First-principles data

r2SCAN+rVV10 gives a freestanding Hf0.5Zr0.5O2 membrane with (001) faces and 6 cation layers, derived from the polar oIII polymorph (Pca2_1) (clean slab, polar axis along c, alternating Hf/Zr layers, in-plane lattice constants optimized, areas and face polarity labels taken from the as-cut slab) (remark: not checked against measurements; the film left that phase as it relaxed, and what it became depends on the search) a lower principal in-plane strain from the bulk's lattice (positive if tensile) of -7.46 %, a higher principal in-plane strain from the bulk's lattice (positive if tensile) of 6.77 % and an energy gained by relaxing the in-plane lattice of 168.2 meV per cation.